Calculated properties

## SiO2 on Si0.75Ge0.25(001) strained to Si, Si dangling bond (backed by two Si and one Ge, a centre of the Pb family) near the interface, 0.9 Å into the Si0.75Ge0.25 from interface 1, total charge 0, reaction: Si-H + H2S → Si-SH + H2
HSE06 results
remark: one path at one site in one model; the reactants have a lower arrangement; not checked against measurements
E(initial) w.r.t. isolated passivated site (q = 0) + gas-phase H2S: 1.03 eV

## near-interface Si dangling-bond defect (two Ge neighbors, one O neighbor) in HfO2/SiO2/strained Si0.75Ge0.25(001) (lattice-matched in plane to Si), 0.4 Å into the Si0.75Ge0.25 from interface 4, the lower (001) face of Si0.75Ge0.25 against SiO2, total charge 0, reaction: Si-H + H2S → Si-SH + H2
r²SCAN+rVV10 results
remark: one path at one site in one model; not checked against measurements
E(initial) w.r.t. isolated passivated site (q = 0) + gas-phase H2S: -0.85 eV
transition state (TS) energy with the non-interacting neutral passivated defect and H2S gas molecule as the reference: 0.66 eV